DFT results

Within r2SCAN meta-GGA, cubic Cs<sub>2</sub>NaAlF<sub>6</sub> (under biaxial strain of +2% in the (001) plane, other dimensions fixed) is found to have a lowest optical phonon at the zone centre (negative if imaginary) of 80.43 cm⁻¹.
Pd<sub>3</sub>AgCu<sub>2</sub> (P4/mmm, no. 123) was studied in r2SCAN meta-GGA, where its lattice constant a equals 2.964 Å, its lattice constant c equals 9.695 Å, its density equals 10.80 g/cm³ and its mean distance to the nearest neighbour equals 2.610 Å.
ZrTiS<sub>3</sub>Se (Cm, no. 8) was studied in DFT-LDA, where its computed band gap equals 0.00 eV.
Cs<sub>2</sub>Na<sub>2</sub>HgAs<sub>2</sub> (R-3m, no. 166) was studied in r2SCAN meta-GGA, where its lowest optical phonon at the zone centre (negative if imaginary) equals 29.16 cm⁻¹.
HfZrSnS<sub>6</sub> (R3, no. 146) (under 2 GPa pressure) was studied in rVV10, where its volume equals 22.2 Å³ per atom.
Within SG4, ScNiSn (P63mc) is found to have a density of states within about 0.2 eV of the Fermi level of 0.712 states/eV per atom.
4H-germanium (-0.8% uniaxial strain parallel to [11-20]) was studied in GFN1-xTB (tight binding), where its energy relative to the unstrained cell equals 0.453 meV/atom and its uniaxial stress, positive in tension equals -0.724 GPa.
Within HSE06 hybrid DFT, YTi<sub>2</sub>N<sub>3</sub> (I4/mmm, no. 139) (under 6 GPa pressure) is found to have a lowest optical phonon at the zone centre (negative if imaginary) of 199.4 cm⁻¹.